Simulation summary

InBN2 [P-4m2] / SevenNet-l3i5+D3(BJ) (machine-learned potential) / lowest optical-branch frequency at the BZ center (negative for an imaginary mode): 234.3 cm^-1
ordered Ba₀.₂₅Sr₀.₇₅Sn₀.₂₅Ge₀.₇₅ [Pmm2, No. 25] / PBEsol / ΔH_f: -0.7 eV atom⁻¹
Rb₂CsNbO₄ [I4̄2m, No. 121] / HSE06 / ΔH_f: -2.2 eV atom⁻¹
SrHfIrAl [F4̄3m, No. 216] / PET-OMat-S (machine-learned potential) / ΔH_f: -0.1 eV atom⁻¹
MgLaCuP₂ [P3m1, No. 156], (112̄0) in-plane biaxial strain of -2.4%, no out-of-plane cell relaxation / PBEsol (remark: doubtful) / ⟨ε_∞⟩: 14.88 / directionally averaged long-wavelength refractive index: 3.858
LaCoAl [C2/m, No. 12] / AM05 (remark: doubtful: it includes the strain energy of another functional's geometry) / ΔH_f: -0.4 eV atom⁻¹
AcAg₂BSeS₃ [P1, No. 1] / PBEsol / longitudinal sound speed in the polycrystalline material: 4.123 km/s / polycrystalline shear wave velocity: 2.041 km/s / θ_D from the mean sound velocity: 251.2 K
Sn2Mg2S3Se [Pmm2] / PBEsol / volume per atom: 28 Å³ per atom
Hf₂BiN [P6₃/mmc, No. 194] / HSE06 / calculated band gap: 0.0 eV
ordered In₀.₂₅Al₀.₇₅As [P4̄3m, No. 215] / LDA / calculated minimum direct band gap: 1.145 eV
MoTa2VC2 [Pm] / rev-vdW-DF2 / electronic DOS in a window of about ±0.2 eV centered on the Fermi energy: 0.442 states/eV per atom
K₂NbRuO₆ [P4/mmm, No. 123] / PBEsol (remark: doubtful) / lowest optical-branch frequency at the BZ center (negative for an imaginary mode): 147.0 cm^-1
MnZn₃Se₄ [P4̄2m, No. 111] / HISS / directionally averaged hole effective mass (harmonic mean): 0.406 m0 / max. atomic spin moment m_s: 4.574 μB
CsZnInBr5Cl [P1] / PET-OMAD-S (machine-learned potential) / Hill shear modulus: 5.79 GPa / polycrystalline Young's modulus (Hill): 15.44 GPa / Γ-point frequency of the computational cell's topmost phonon branch: 237.8 cm^-1 / alloy formation enthalpy from the P312 parent compounds CsZnInCl₆ and CsZnInBr₆: -0.253 meV atom⁻¹ / ν (Hill average): 0.333 / longitudinal sound speed in the polycrystalline material: 2.430 km/s
PtPd₂Al [I4/mcm, No. 140] / optB88-vdW (remark: doubtful: it includes the strain energy of another functional's geometry) / ΔH_f: -0.7 eV atom⁻¹
GdMnFeSi2 [I-4m2] / PBEsol / electronic DOS in a window of about ±0.4 eV centered on the Fermi energy: 0.696 states/eV per atom / spin polarisation of the electronic states near the Fermi level: -30.70 % / Γ-point frequency of the computational cell's topmost phonon branch: 416.0 cm^-1 / max. atomic spin moment m_s: 6.972 μB